{"compound": "Se8Ta3W", "space_group": "P-6m2, #187", "method": "r2SCAN+D3(BJ)", "ΔH_f [eV/atom]": -0.83}